Simulation summary

compound & space group & system & functional & remark & result \\
\hline
ordered AlP$_{0.875}$As$_{0.125}$ & Amm2, orthorhombic & V$_{P}^{×}$ defect (site 2 of 5), 32-atom simulation cell & HSE06 & doubtful & theoretical largest energy gap near the Fermi level 1.199 eV; net spin magnetic moment per cell 1 μ_B \\
tetragonal PbTiO3 & P4mm & P substituting for Ti, 1 in 8 & r2SCAN & - & ΔE$_{sub}$ 5.6 eV \\
tetraberyllium boride (Be$_4$B) & P4/nmm, tetragonal & V$_{B}^{×}$ defect, supercell of 40 atoms, under boron-rich conditions & PET-OMat-S (machine-learned potential) & - & defect formation energy 1.9 eV \\
Al$_3$Ru$_2$ & I4/mmm, tetragonal & Au$_{Ru}$ defect, site fraction 1/18 & PBEsol & - & ΔE$_{sub}$ 0.4 eV \\
Ir$_3$Si & I4/mcm, tetragonal & Li$_{Si}$ defect, site fraction 1/8 & r2SCAN & - & lattice parameter a 5.226 Å; cell length c 8.002 Å; average nearest-neighbor distance at the 8-coordinate dopant site 2.546 Å; per-atom volume change ΔV/V$_0$ -0.382 % \\
(010)-oriented HfFe$_2$Si$_2$ surface & Pbcm, orthorhombic & 10.4 Å thick layer & vdW-DF-C09 & doubtful & magnetization M 0.2 Bohr magnetons per atom \\
(100)-oriented Co$_2$YGe$_2$ surface & I4/mmm, tetragonal & 7.8 Å thick layer & vdW-DF3-opt1 & - & electronic DOS in a window of about ±0.2 eV centered on the Fermi energy 0.879 states/eV per atom \\
Zn$_2$CuRu & Fm$\bar{3}$m, cubic & - & rVV10 & - & electronic DOS in a window of about ±0.2 eV centered on the Fermi energy 0.307 states/eV per atom; mean Fermi speed 6.068 10⁵ m/s \\